1. CrW₅Os₂S₈ (P1): MACE-MPA-0 (machine-learned potential) volume 15.6 Å³ per atom
2. Rb5H3Cl2 (C2/m), (100) surface, 6.2 Å film: r²SCAN+D3(BJ)-ATM+SOC electron affinity 0.94 eV
3. Al₂Se₃ (P3m1), two-dimensional (2D) nanosheet, number of layers: 2: rVV10 (remark: doubtful) ionization potential 6.53 eV
4. Ba₂ScSnO₆ (Fm3̄m), neutral Sn self-interstitial, 30-site supercell, all Δμ = 0 relative to the elemental phases: r²SCAN (remark: doubtful) defect formation energy 0.92 eV
5. Sc2HfZn6 (P6/mmm): HISS density of states within about 0.4 eV of the Fermi level 0.475 states/eV per atom
6. Mg2GaGe (P21/m), (010) surface, 4.0 Å film: AM05 density of states within about 0.2 eV of the Fermi level 0.176 states/eV per atom
7. LiMnO₂ (Fddd), neutral Li antisite on the Mn site, 32-atom supercell: r²SCAN net spin moment of the cell 4 μB, largest spin moment on one atom 3.371 μB
8. TiAg₄ (C2/m): r²SCAN density of states within about 0.4 eV of the Fermi level 0.709 states/eV per atom
9. (100) Sr₄PbSe₅ surface (I4/m), film 14.7 angstroms in thickness: PBEsol+D3 (remark: doubtful: it includes the strain energy of another functional's geometry) surface energy 0.72 J/m²
10. ordered HfSe₁.₂₅Te₀.₇₅ (P3m1), substitutional P impurity at the Se site (site 3 of 5), 1 of 15 replaced: r²SCAN+D3(BJ) (remark: doubtful: the average over energy may be far from the value at the Fermi level itself, and can even change the other way) density of states within about 0.4 eV of the Fermi level 0.141 states/eV per atom
11. (100) SrIn₂Bi surface (Pmmn), film 4.9 angstroms in thickness: PBEsol work function 3.81 eV
12. (112̄0) CdHgZnTe₃ surface (P3m1), film 9.0 angstroms in thickness: r²SCAN+D3(BJ) theoretical band gap 1.53 eV